Crystal & Space group & Case & Functional & Remark & Result \\
\hline
c-boron monoarsenide & - & V_As center, μ_tot(q = 0) = 1 μB, μ_tot(q = -1) = 0 μB & DD-r2SCAN & the same atoms are lower as another defect; the spin is unsure; may be a broken-symmetry spin state; such values missed their lab check & vertical emission energy if radiative (electron capture at charge 0) 0.87 eV; vertical photoionization energy (electron release from charge -1) 0.99 eV; vertical emission energy if radiative (hole capture at charge -1) 0.89 eV; vertical photoionization energy (hole release from charge 0) 1.01 eV \\
polar orthorhombic (Pca21) Hf0.5Zr0.5O2 with Lu on 6.25% of the cation sites and compensating vacancies on 1.56% of the O sites & - & (001) film at +2% biaxial strain, one quasi-random Hf15Zr15Lu2O63 cell, uniform polarization reversal with the polar and spacer layers swapping roles & LDA & the same calculation in r2SCAN+rVV10 missed its lab check; real films switch at far lower fields & intrinsic coercive field from the path's steepest slope (forward) 26.4 MV/cm; intrinsic coercive field from the path's steepest slope (backward) 28.9 MV/cm \\
decomposition HCOOH* → HCO* + OH* at 1.2 (EtCp) nm⁻² precoverage on Ir(111) & - & 1.61 nm² of surface per periodic cell & rev-vdW-DF2 & this method missed its lab check on clean surfaces' barriers; the clean surface's cell may differ in width & energy of the transition state less that on the clean surface, both relative to the gas -0.01 eV \\
amorphous HfO2 with 6.7 OH groups/nm² & - & C atom (in C12H29N3Ta; bonded to N and 3 C) of the adsorbed product of the step O-H* + Ta(NtBu)(NEt2)3 → O-Ta(NtBu)(NEt2)2* + HNEt2, at a coverage of 0.84/nm² & r2SCAN ΔSCF on r2SCAN+rVV10 geometries & not checked against measurements; one small patch, and a learned potential made the glass; the product may have lower forms & core-level C 1s binding-energy shift (relative to C bonded to N and 3 C in gaseous Ta(NtBu)(NEt2)3) -0.75 eV; initial-state part of the C 1s shift (relative to C bonded to N and 3 C in gaseous Ta(NtBu)(NEt2)3) 0.10 eV; final-state (screening) part of the C 1s shift (relative to C bonded to N and 3 C in gaseous Ta(NtBu)(NEt2)3) -0.85 eV \\
alpha-cristobalite SiO2 (101) surface carrying 4.9 × 10¹⁴ single silanols/cm² & - & gain peak (mostly the O-H stretch of weakly hydrogen-bonded OH bonded to Si; the higher in wavenumber of 2 such) in the infrared difference spectrum (after less before, reacting groups only, field normal to the surface, 20 cm-1 line width) of the step O-SiMe3* + AlCl3 → O-AlCl2* + SiMe3Cl (earlier: SiMe3(NMe2) binds at O-H and loses NMe2 as HNMe2), cell covering 1.6 square nanometres & r2SCAN+rVV10 & not checked against measurements; the product may have lower forms & infrared intensity gained (per cell, as that of one line of the same height) 14 km/mol \\
a-In-Ga-O (cation ratio In:Ga = 2:1) & - & In atom (bonded to 4 O and 1 H; to 5 O without the defect; 1.82 Å from the defect) at an O vacancy with one H 4.3 Å away (charge -1; as H on metal; the missing O was bonded to 2 In and 1 Ga; the metals nearest to the vacant site are In at 1.8 Å, In at 2.0 Å, In at 2.2 Å, In at 2.3 Å and In at 3.8 Å) & LAK on r2SCAN geometries & such values missed their lab check, which had only other elements; a learned potential made the glass; it may ionize in a larger cell; metals trap two of the electrons, and in HSE06 such forms are almost never as stable as charge +1 & quadrupole coupling C_Q of ¹¹⁵In -136 MHz \\
aqueous cleavage of the Zn-O bond of Zn(OH)(H2O)2-OZn(OH)(H2O)2 (a cluster model of an oxide of In, Ga, Zn or Sn, such as IGZO or ITO) by NH2OH (by its O) & - & 3 extra explicit H2O, [etchant] = 1 M, incoming ligand coordinates to the metal first & ωB97M-V/SMD//B3LYP-D4 & this method missed its lab check; the change with temperature is unreliable; the metal has fewer neighbors than in many solids, so may react far more easily than its film; the metal may hold too few waters; ωB97M-V's barriers on metals are below measured ones; forms with a further bridge, which can be much lower, were left out & Gibbs energy barrier at 80 °C (largest rise from the reactants or any minimum reached first, even off the path) 37.3 kJ/mol; log10 of the Eyring rate per bond in s⁻¹ (80 °C, 1 mol/L of etchant) 7.4 \\
a-In-Zn-O (cation ratio In:Zn = 5:1) & - & O atom (bonded to 3 In and 1 Zn at 2.02 to 2.63 Å), sample 5, generated by quenching, no defect introduced & HSE06 on r2SCAN geometries & such values missed their lab check; a learned potential made the glass & quadrupole coupling C_Q of ¹⁷O 3.33 MHz \\
beta-carborundum & - & B_C–B_C complex, polytype 3C, defect charge +1, total spin 1/2, point group close to Cs & r2SCAN on HSE06 geometries & probably depends on the cell's size & net spin on all the B atoms 0.20 electrons; net spin on all the C atoms 0.68 electrons; net spin on all the Si atoms 0.12 electrons \\
Si(111), with one H on each top Si atom & - & etch step (*Si)3SiH + OH(g) → (*Si)3Si• + H2O(g) (OH• taking H), 1.15 nm² cell & r2SCAN+rVV10 & - & change in the cell's outward dipole (after the step, with any gaseous product gone, from the surface before the step) 0.00 e Å \\
amorphous In2O3 & - & O atom (of a hydroxyl; neighbours In at 2.21 Å (which has 6 O), In at 2.24 Å (6 O), In at 2.25 Å (6 O); H at 0.969 Å; 0.97 Å from the defect) at two interstitial H from a split H2 (charge 0; as one H on metal and a hydroxyl; the metals nearest to either H are In at 1.7 Å, In at 2.7 Å, In at 2.8 Å, In at 2.9 Å and In at 3.2 Å) & LAK on r2SCAN geometries & such values missed their lab check; a learned potential made the glass; includes a lasting rearrangement of the glass & quadrupole coupling C_Q of ¹⁷O -6.09 MHz; field-gradient asymmetry η 0.12 \\
Ge(111) with a single hydrogen atom chemisorbed on each first-layer germanium atom & - & etch step (*Ge)SiF3 + H2O(g) → *GeH + SiF3(OH)(g) (H2O breaking the last Si-Ge back bond), computational cell spanning 1.25 nm² in the surface plane & r2SCAN+rVV10 & not checked against measurements & adsorption energy before reaction (negative if bound) -0.24 eV; reaction energy (from the separated reactants to the separated products) -0.78 eV; reaction energy (from the separated reactants to the adsorbed products, before desorption) -1.01 eV; desorption energy of the gaseous product 0.23 eV \\
a free-standing (111) film of 6 cation layers cut from monoclinic (P21/c) ZrO2 & - & bare, doped with 2 Y for Zr and 1 O vacancy per 49 Å² cell, dopants in the second cation layer & PBEsol on r2SCAN+rVV10 geometries & the same calculation in r2SCAN+rVV10 missed its lab check & segregation energy from the film's middle (negative if favorable) -0.531 eV per Y \\
amorphous multicomponent oxide with In, Ga and Zn cations in a mole ratio of 1:4:1 & - & O atom (bonded to 2 In and 1 Ga; to 1 In and 2 Ga without the defect; 1.51 Å from the defect) at an O vacancy (charge +2; the missing O was bonded to 1 In and 2 Ga; nearest metals Ga at 2.1 Å, In at 2.1 Å, Ga at 2.6 Å, Ga at 3.0 Å and In at 3.5 Å) & r2SCAN & such values missed their lab check; a learned potential made the glass & quadrupole coupling C_Q of ¹⁷O 4.92 MHz; field-gradient asymmetry η 0.12 \\
reaction Ru(cymene)(chd)* + O* → Ru(cyclo[CH2CHCHCHCHCH])(cymene)* + OH* on Ru(0001) precovered with 7.5 O per nm² & - & 1.59 nm² cell, chd: 1,3-cyclohexadiene, cymene: p-cymene & harmonic transition-state theory on rev-vdW-DF2 & this method missed its lab check on clean surfaces' barriers; includes a transfer of charge that depends on the cell, and is probably overstated; may be too fast, as any rise to the separated fragments isn't counted & log10 of the forward rate constant in s⁻¹ (200 °C, per site at unit coverages) 8.2; log10 of the forward rate constant in s⁻¹ (300 °C, per site at unit coverages) 8.9; log10 of the forward rate constant in s⁻¹ (400 °C, per site at unit coverages) 9.4 \\
hafnium zirconate & Pc & Sc_Hf–N_O complex, polar orthorhombic phase, Hf and Zr in alternate (001) planes, charge +1, spin 1/2, on the O site with 2 Hf and 1 Zr at a mean 2.11 Å, about C1 symmetry, nucleus: Zr with 7 O at 2.04 to 2.44 Å, 3.25 Å from the atom with the most spin & r2SCAN on HSE06 geometries & - & quadrupole coupling eQVzz/h of ⁹¹Zr -57.0 MHz; net spin on the atom (in its Voronoi cell) 0.009 electrons \\